r²SCAN+U run on GaSnMoO6 (P42nm), at 600 K finished: upper cut-off frequency enclosing 50% of the integrated spectral thermal conductivity κ(ω) = 84 1/cm, upper cut-off frequency enclosing 90% of the integrated spectral thermal conductivity κ(ω) = 235 1/cm
r2SCAN meta-GGA run on alpha-terbium sesquisulfide, at 600 K finished: upper cut-off frequency enclosing 50% of the integrated spectral thermal conductivity κ(ω) = 51 1/cm, upper cut-off frequency enclosing 90% of the integrated spectral thermal conductivity κ(ω) = 120 1/cm